Calculated properties

1. hydroxylated monoclinic (-111) HfO<sub>2</sub> with surface densities of 2.3 × 10¹⁴ cm⁻² terminal OH, 2.3 × 10¹⁴ cm⁻² bridging OH and 2.3 × 10¹⁴ cm⁻² H<sub>2</sub>O, N atom (in C6H18N3Zr; bonded to 2 C and Zr, and to Hf of the surface) of the adsorbed product of the step O-H* + Zr(NMe2)4 → O-Zr(NMe2)3* + HNMe2, 0.76 nm⁻² coverage: r2SCAN ΔSCF on r2SCAN+rVV10 geometries (remark: its lab check passed, but had no case like this; the product may have lower forms) BE(N 1s) relative to E<sub>vac</sub> of the surface prior to adsorption (single-line experimental calibration) 403.08 eV
2. bare AlN(10-10), surface N atom (bonded to 3 Al, and to Ta of the adsorbate; 0.1 Å above the adsorbate-free surface's top heavy atom) beside reacted TaCl5 (split into Cl4Ta (on Al and N) and Cl (on Al)), coverage 1.08 per nm²: HSE06 ΔSCF on r2SCAN+rVV10 geometries (remark: its lab check passed, but had no case like this; other products may be lower) BE(N 1s) relative to E<sub>vac</sub> of the surface prior to adsorption (single-line experimental calibration) 401.65 eV, N 1s binding energy shift relative to the substrate peak 0.53 eV